compound  symmetry  case  functional  ionization potential [eV]
Ca2NF  Fd-3m  (001) surface, 7.4 Å film  DFT (r2SCAN)  2.95